{"compound": "Si-I", "system": "point defect Nᵢ, total spin moment of 0 μB in the +1 charge state and 1 μB in the 0 charge state", "method": "HISS", "remark": "such values missed their lab check", "vertical emission energy if radiative (electron capture at charge +1) [eV]": 0.65, "vertical photoionization energy (electron release from charge 0) [eV]": 0.94, "vertical emission energy if radiative (hole capture at charge 0) [eV]": 0.48, "vertical photoionization energy (hole release from charge +1) [eV]": 0.77}